[r²SCAN] interstitial Fe in a-SiCN:H with 39 at.% H, q = 0, mean over supercells (remark: the glass is a bond-switching model): Bader charge of Fe (at the start of migration) = 1.08 e, net spin moment (at the start of migration) = 4 μB, distance from Fe to its nearest atom (at the start of migration) = 1.73 Å, strain energy of the glass (at the start of migration) = 4.51 eV
[r²SCAN] tungsten silicide [I4/mmm, No. 139], iron-on-silicon substitution: Bader charge of Fe = 0.33 e, magnetic moment of Fe = 3.10 μB, relaxation volume = 2.0 Å³, shortest Fe-Si distance = 2.53 Å, shortest Fe-W distance = 2.66 Å
[r²SCAN] VN [P-6m2], Fe migration by the interstitial mechanism: Bader charge of Fe (in the lowest state) = 0.05 e, magnetic moment of Fe (in the lowest state) = 0 μB, relaxation volume (in the lowest state) = 15.2 Å³, shortest Fe-N distance (in the lowest state) = 1.70 Å, shortest Fe-V distance (in the lowest state) = 2.14 Å
[r²SCAN] ruthenium monosilicide [Pm-3m, No. 221], migration of the iron interstitial: Bader charge of Fe (in the lowest state) = -0.81 e, magnetic moment of Fe (in the lowest state) = 0 μB, relaxation volume (in the lowest state) = 20.2 Å³, shortest Fe-Si distance (in the lowest state) = 2.05 Å, shortest Fe-Ru distance (in the lowest state) = 2.08 Å
[r²SCAN] iridium(IV) oxide [P42/mnm, No. 136], vacancy-mediated migration of iron, on the Ir sublattice, in a pair with one Ir vacancy: Bader charge of Fe (in the lowest state) = 1.88 e, magnetic moment of Fe (in the lowest state) = 3.95 μB, relaxation volume (in the lowest state) = -4.2 Å³, shortest Fe-O distance (in the lowest state) = 1.98 Å
[r²SCAN] molybdenum mononitride [Pnma, No. 62], migration of the iron interstitial, cell edges ordered b < c < a: Bader charge of Fe (in the lowest state) = 0.42 e, magnetic moment of Fe (in the lowest state) = 0 μB, relaxation volume (in the lowest state) = 11.6 Å³, shortest Fe-N distance (in the lowest state) = 1.79 Å
[r²SCAN] Ti2CN [I41/amd, No. 141], iron interstitial defect, atomically ordered alloy: Bader charge of Fe = 0.49 e, magnetic moment of Fe = 1.50 μB, relaxation volume = 17.3 Å³, shortest Fe-C distance = 1.91 Å, shortest Fe-N distance = 1.91 Å, shortest Fe-Ti distance = 2.17 Å